Computed values

[DFT-r2SCAN] an N vacancy with added H near the interface of SiO2 on the polar faces of GaN, 3.9 Å into the GaN from interface 1, the Ga face, (0001), of GaN against SiO2 (remark: one site in one model; a metastable level in HSE06; the passivant doesn't stay bonded at the defect; the same calculation in HSE06 missed its lab check): +2/+1 CTL relative to the GaN VBM = 1.72 eV
[DFT-HSE06] O on N's site with added H near the interface of Si3N4 on the polar faces of GaN, 1.4 Å into the GaN from its (0001) gallium-face interface with Si₃N₄ (interface 1) (remark: one site in one model; its depth differs with its charge; this method missed its lab check): +2/0 CTL relative to the GaN VBM = 2.69 eV
[DFT-HSE06] nitrogen-vacancy–hydrogen complex near the interface of Al₂O₃-capped GaN(0001), 1.5 Å into the GaN from its (0001) gallium-face interface with Al₂O₃ (interface 1) (remark: one site in one model; one charge is only metastable; the passivant doesn't stay bonded at the defect; includes a wider rearrangement of the stack; its depth differs with its charge; this method missed its lab check): +2/+1 CTL relative to the GaN VBM = 3.54 eV